Computed values

gas-phase reaction SnF4(NCMe) → SnF4 + MeCN, NCMe: acetonitrile; PBE0-D3(BJ); reactant Sn-N distance to the leaving group: 2.299 angstrom; cumulative Wiberg-Mayer bond order of the leaving ligand to the remaining fragment: 0.33; relaxed force constant of the bond that breaks: 71 N/m; Bader fragment charge of the leaving ligand before dissociation: 0.11 e; D_e (frozen fragment geometries): 109 kJ/mol
the gas-phase reaction SnMe2(NH2)2 → SnMe2(NH2) + NH2; PBE0-D3(BJ); reactant Sn-N distance to the leaving group: 2.045 angstrom; cumulative Wiberg-Mayer bond order of the leaving ligand to the remaining fragment: 0.81; relaxed force constant of the bond that breaks: 246 N/m; Bader fragment charge of the leaving ligand before dissociation: -0.57 e; D_e (frozen fragment geometries): 323 kJ/mol
the gas-phase reaction Sn(NEtMe)4 → Sn(NEtMe)3 + NEtMe; PBE0-D3(BJ); reactant Sn-N distance to the leaving group: 2.042 angstrom; cumulative Wiberg-Mayer bond order of the leaving ligand to the remaining fragment: 0.75; relaxed force constant of the bond that breaks: 233 N/m; Bader fragment charge of the leaving ligand before dissociation: -0.53 e; D_e (frozen fragment geometries): 250 kJ/mol
gas-phase reaction SnCl3(NMe2) → SnCl3 + NMe2; PBE0-D3(BJ); reactant Sn-N distance to the leaving group: 1.996 angstrom; cumulative Wiberg-Mayer bond order of the leaving ligand to the remaining fragment: 0.83; relaxed force constant of the bond that breaks: 269 N/m; Bader fragment charge of the leaving ligand before dissociation: -0.42 e; D_e (frozen fragment geometries): 244 kJ/mol
the gas-phase reaction SnCl3(NH2) → SnCl3 + NH2; PBE0-D3(BJ); reactant Sn-N distance to the leaving group: 1.997 angstrom; cumulative Wiberg-Mayer bond order of the leaving ligand to the remaining fragment: 0.87; relaxed force constant of the bond that breaks: 282 N/m; Bader fragment charge of the leaving ligand before dissociation: -0.45 e; D_e (frozen fragment geometries): 301 kJ/mol
gas-phase reaction SnCl3(NCO) → SnCl3 + NCO; PBE0-D3(BJ); reactant Sn-N distance to the leaving group: 1.987 angstrom; cumulative Wiberg-Mayer bond order of the leaving ligand to the remaining fragment: 0.71; relaxed force constant of the bond that breaks: 291 N/m; Bader fragment charge of the leaving ligand before dissociation: -0.59 e; D_e (frozen fragment geometries): 346 kJ/mol